DFT results

* Ni5AuIn2 [I4/mmm], on the lattice of CoNi5In2: r2SCAN aggregate shear-wave velocity V_S 2.658 km s⁻¹, elastic-constant Debye temperature T_D 379.5 K
* CoSi₂ [C2/m, no. 12]: r2SCAN enthalpy of formation -0.25 eV atom⁻¹; vs experimental value: CoSi2 (Fm-3m): formation enthalpy -0.3555 eV/atom
* CoRh4 [I4/m]: PBEsol net magnetization 0.38 μB per atom
* BaSrMgGa₂As₄ [Cm, no. 8]: mBEEF (remark: doubtful: the gap is so narrow that the bands may be crossed or inverted) theoretical bandgap 0.07 eV